1. bare W(110) surface, surface W atom (bonded to H and 10 W; level with the adsorbate-free surface's top heavy atom; one of 3 alike) beside reacted H2Se (split into Se (on W) and 2 × H (on W)), surface coverage 0.88 nm⁻²: r2SCAN on r2SCAN+rVV10 geometries (remark: other products may be lower) Bader charge of W (ground state) 0.14 e, Bader charge of W (with the core hole, counting its charge) -0.45 e, range of the initial-state W 4f7/2 shifts over the like atoms (highest less lowest) 0.07 eV